Formula  Case  Theory  Remark  Result
gaseous NbOCl3  name: trichlorooxoniobium  B2GP-PLYP-D3(BJ)//ωB97X-D3(BJ)  not checked against measurements  vertical ionization energy 12.36 eV; AIE 11.84 eV; EA_v 1.45 eV; adiabatic EA 2.06 eV; first VDE of the corresponding monoanion 2.46 eV
gaseous [LiH]2  name: lithium hydride dimer  PBE0-D3(BJ)//ωB97X-D3(BJ)  not checked against measurements  vertical ionization energy 8.14 eV; AIE 6.96 eV
gaseous TaO(OMe)3  name: trimethoxooxotantalum  ωB97M-V//ωB97X-D3(BJ)  not checked against measurements  vertical ionization energy 10.40 eV; AIE 9.31 eV
gaseous AlMe2Ph  name: dimethyl(phenyl)aluminium  ωB97M-V//ωB97X-D3(BJ)  not checked against measurements  vertical ionization energy 9.02 eV; AIE 8.60 eV; adiabatic EA 0.02 eV; first VDE of the corresponding monoanion 0.75 eV
gaseous GaH2(OH2)  name: aquadihydridogallium  PBE0-D3(BJ)//ωB97X-D3(BJ)  not checked against measurements  vertical ionization energy 7.11 eV; AIE 5.82 eV; EA_v 0.13 eV; adiabatic electron affinity EA_ad (anion fragments into a weakly bound complex) 1.29 eV; negative-ion vertical detachment energy (ion made up of loosely held fragments) 2.06 eV
gaseous SiHCl2  name: dichlorosilyl radical  CCSD(T)//ωB97X-D3(BJ)  not checked against measurements  vertical ionization energy 8.92 eV; EA_v 1.47 eV; first VDE of the corresponding monoanion 3.10 eV
gaseous Si(OSiH3)  name: (siloxo)silicon  ωB97M-V//ωB97X-D3(BJ)  not checked against measurements  vertical ionization energy 6.52 eV; AIE 6.05 eV; EA_v 0.45 eV; adiabatic EA 0.66 eV; first VDE of the corresponding monoanion 0.89 eV
gaseous AlH2(OSiH3)  name: dihydrido(siloxo)aluminium  CCSD(T)//ωB97X-D3(BJ)  not checked against measurements  vertical ionization energy 10.91 eV; AIE 10.44 eV; adiabatic EA 0.34 eV; first VDE of the corresponding monoanion 1.21 eV
gaseous Ni(CO)3(N2)  name: tricarbonyl(dinitrogen)nickel  PBE0-D3(BJ)//ωB97X-D3(BJ)  not checked against measurements; the double hybrid and the other functionals disagree  vertical ionization energy 8.20 eV; AIE 7.73 eV
gaseous VI2  name: vanadium diiodide  PBE0-D3(BJ)//ωB97X-D3(BJ)  not checked against measurements  vertical ionization energy 8.80 eV; AIE 8.52 eV; adiabatic EA 2.10 eV
gaseous Ga(O2CH)2  name: bis(formato)gallium  r²SCAN-D4//ωB97X-D3(BJ)  not checked against measurements  vertical ionization energy 8.63 eV; AIE 7.24 eV; EA_v 1.46 eV; adiabatic electron affinity EA_ad (anion undergoes rearrangement) 2.48 eV; E(neutral) − E(anion) at the rearranged anion geometry 3.47 eV
gaseous InOI  name: iodooxoindium  PBE0-D3(BJ)//ωB97X-D3(BJ)  not checked against measurements  vertical ionization energy 9.05 eV; AIE (cation rearranges) 7.76 eV; adiabatic EA 2.16 eV